{"formula": "alpha-V₂O₅", "sg": "Pmmn, #59", "case": "(0 1 0) slab, 5.8 Å film", "xc": "PBEsol", "ionization potential (IP) [eV]": 6.67}
{"formula": "hcp Ru", "case": "(101̄0) slab, 9.3 Å film", "xc": "LDA", "E_vac − EF [eV]": 5.09, "experimental value": "work function = 4.6 eV (single crystal, (10-10) face, recommended from several methods)"}
{"formula": "SrCdSbF", "sg": "P4/nmm, #129", "case": "(1 0 0) slab, 8.9 Å film", "xc": "HSE06@PBE", "electron affinity [eV]": 2.30}
{"formula": "FeNiB2", "sg": "Amm2", "case": "neutral Fe vacancy, 24-atom cell, from the pure elements", "xc": "PET-OMat-S (machine-learned potential)", "formation energy E_f [eV]": 1.67}